CO2 in P3_121 by CHGNet 0.3.0 (machine-learned potential) => energy relative to the P41212 structure 88.20 meV/atom
SiO2 in I4_1/amd by DFT (PBEsol) => energy relative to the P41212 structure 133.0 meV/atom
SnF2 in P4_12_12, initialized in the P212121 phase by DFT (PBE) => energy relative to the P41212 structure -0.01 meV/atom
paratellurite (TeO2) by r2SCAN meta-GGA (remark: doubtful: it includes the strain energy of another functional's geometry) => energy relative to the P41212 structure 0.03 meV/atom